Calculated properties

rev-vdW-DF2 predicts that H2 adsorbed on Ir(111) precovered with 7.8 F per nm² (1.03 nm² cell) (remark: an adsorbed state may be short-lived) has a d_min(H–Ir), adsorbate H to surface Ir of 1.72 Å and a H–H bond distance in the adsorbate of 0.92 Å.